DFT results

| Formula | Symmetry | System | Theory | Remark | Result |
|---|---|---|---|---|---|
| Cd1 Hg2 Te4 Zn1 | R3m | - | DFT (r2SCAN) | - | ΔH_f -0.36 eV/atom |
| As1 Ga4 In1 P4 | R3m | - | DFT-PBEsol | - | effective mass of electrons 0.10 m0 |
| Y4Ga2Al | R-3m | - | DFT (LDA) | - | ΔH_f -0.45 eV/atom |
| Al8 Sc3 Y1 | P3m1 | - | hybrid DFT (HSE06) | doubtful: it includes the strain energy of another functional's geometry | ΔH_f -0.53 eV/atom |
| Ag6 Se6 Te1 | R-3m | - | DFT (r2SCAN) | without LO-TO splitting | top zone-centre optical mode 204 1/cm |
| BaSr2Pb3S6 | C2/m | on the lattice of BaCa2Pb3S6 | RS-DDH | - | calculated band gap 2.57 eV |
| ScInN2 | P3m1 | at 4 GPa | MN15-L | - | calculated band gap 1.61 eV |
| Ge1 S2 Se2 Si1 | Imma | - | r²SCAN+D3(BJ) | - | mean nearest-neighbour (NN) distance of germanium for a coordination number of 4 2.297 angstrom |